Simulation summary

formula  symmetry  case  theory  d<sub>min</sub>(Ta–S), q = 0 [Å]  Δr(Ta) from the lattice site, q = 0 [Å]  d<sub>min</sub>(Ta–S), q = -1 [Å]  Δr(Ta) from the lattice site, q = -1 [Å]
cubic Zn<sub>4</sub>SeS<sub>3</sub>  P-43m  Ta atom occupying a Zn lattice site (Ta<sub>Zn</sub>), atomically ordered alloy  DD-RSH-CAM  2.34  0.43  2.42  0.36